DFT results

DFT-r2SCAN run on Ba3In2N4 (C2/c), interstitial Ne finished: binding energy of a single interstitial Ne atom = -1.02 eV, relaxation volume of one Ne interstitial = 16.3 Å³, Δμ_tot of the cell upon incorporation of a single Ne atom = 0.00 Bohr magnetons